LAK on r2SCAN geometries run on low-density amorphous InGaZnO4 (5.24 g/cm³), In atom (bonded to 5 O at 2.03 to 2.18 Å), quenched sample no. 4, free of defects (remark: such values missed their lab check, which had only other elements; a learned potential made the glass) finished: quadrupole coupling constant C_Q of ¹¹⁵In = -167 MHz